Ga2IrPd (Fm-3m, cubic), (1 1 1) surface plane; r2SCAN; surface formation energy: 0.88 J/m2
Cd3STe2 (P3m1, trigonal), (10-10) surface plane; r2SCAN; surface formation energy: 0.37 J/m2
Cu3Ga3Ir7Li3Sb4Ti7 (R3, rhombohedral), (2-1-13) surface plane; r2SCAN (remark: may be polar); surface formation energy: 1.62 J/m2
NaLaTi2O6 (Pmn21), (001) surface; r2SCAN (remark: may be polar); surface formation energy: 1.20 J/m2
AuBiK2 (Cmcm, orthorhombic), (1 1 0) surface plane; r2SCAN; surface formation energy: 0.31 J/m2
Cl4Cs2Ge (C2/m, monoclinic), (2 0 -1) surface plane; r²SCAN+rVV10; surface formation energy: 0.16 J/m2
BaNiO2 (Cmcm, orthorhombic), (1 1 0) surface plane, nonmagnetic calculation; r²SCAN+rVV10; surface formation energy: 0.92 J/m2
Ni4CoTe8 (P-3m1), (0001) surface, no spin; r2SCAN; surface formation energy: 0.33 J/m2